First-principles data

Compound	Space group	System	Functional	Density of states within about 0.2 eV of the Fermi energy [states/eV per atom]
AsAl3N3Sb	Cm	-	AM05	0.053
tetragonal Ta-Pd compound Ta4Pd	I4/m	pressure: 5 GPa	r2SCAN+SOC	0.835